DFT results

According to r²SCAN+rVV10, the reaction [C6H4N3]* + MoCl5 → Cl* + [C6H4N3]MoCl4 at a full inhibitor layer of benzotriazole (bound by benzotriazole + OH* → C6H4N3* + H2O; 2.1 per nm²), less one molecule per cell, on a-SiO₂ with a surface OH coverage of 4.1 per nm² (slab cell with a surface area of 1.45 nm²) (remark: not checked against measurements; from a constrained structure, not a true saddle; one patch of a glass that a learned potential made; the reference layer relaxed to a lower form; the slab has a lower form) has a ΔETS (vs. separated reactants) of 0.92 eV and a ΔE‡ (from the adsorbed state) of 1.91 eV. At the rev-vdW-DF2//r²SCAN+rVV10 level, the reaction Ru(dmbd)(CO)3 → Ru(dmbd)(CO)2* + CO* (Ru(dmbd)(CO)3 = tricarbonyl(2,3-dimethylbutadiene)ruthenium) at a full inhibitor layer of butylphosphonic acid (bound by BuPO3H2 → PC4H10O3* + ½ H2; 5.7 per nm²), less one molecule per cell, on clean ruthenium (0001) surface (slab cell with a surface area of 1.57 nm²) (remark: not checked against measurements; the reference layer relaxed to a lower form; the top may be a constrained point on the way into the layer) shows a ΔETS (vs. separated reactants) of 2.85 eV.